Calculated properties

| crystal | system | theory | R(Ga-N_LG) in the reactant, LG = leaving group [Å] | sum of Wiberg-Mayer bond orders to the leaving ligand | relaxed force constant of the dissociating bond [N/m] | q_Bader(leaving ligand) in the reactant [e] | bond snapping energy (electronic, unrelaxed fragments) [kJ mol⁻¹] |
|---|---|---|---|---|---|---|---|
| gas-phase reaction GaH3(NCMe) → GaH3 + MeCN | NCMe: acetonitrile | PBE0-D3(BJ) | 2.145 | 0.44 | 61 | 0.05 | 76 |
| gas-phase reaction GaCl2(NHMe) → GaCl2 + NHMe | - | PBE0-D3(BJ) | 1.781 | 1.02 | 423 | -0.47 | 338 |
| gas-phase reaction GaMe2(hmds) → GaMe2 + hmds | hmds: bis(trimethylsilyl)amido | PBE0-D3(BJ) | 1.864 | 0.85 | 279 | -0.60 | 412 |
| gas-phase reaction GaMe2(NC4H8) → GaMe2 + NC4H8 | NC4H8: pyrrolidino | PBE0-D3(BJ) | 1.820 | 1.01 | 352 | -0.56 | 344 |
| gas-phase reaction Ga(NH2) → Ga + NH2 | - | PBE0-D3(BJ) | 1.865 | 1.10 | 282 | -0.61 | 364 |
| the gas-phase reaction GaH2(NCO) → GaH2 + NCO | - | PBE0-D3(BJ) | 1.834 | 0.82 | 289 | -0.67 | 457 |
| gas-phase reaction GaMe3(NHMe2) → GaMe3 + HNMe2 | - | PBE0-D3(BJ) | 2.177 | 0.39 | 73 | 0.11 | 109 |
| gas-phase reaction Ga(NH2)(NMe2)2 → Ga(NMe2)2 + NH2 | - | PBE0-D3(BJ) | 1.819 | 0.96 | 298 | -0.57 | 378 |
| gas-phase reaction Ga(NHtBu)3 → Ga(NHtBu)2 + NHtBu | - | PBE0-D3(BJ) | 1.822 | 0.95 | 316 | -0.55 | 356 |
| the gas-phase reaction GaMe3(py) → GaMe3 + pyridine | py: pyridine | PBE0-D3(BJ) | 2.160 | 0.40 | 72 | 0.09 | 100 |
| gas-phase reaction Ga(NMe2)2 → Ga(NMe2) + NMe2 | - | PBE0-D3(BJ) | 1.852 | 1.00 | 195 | -0.51 | 116 |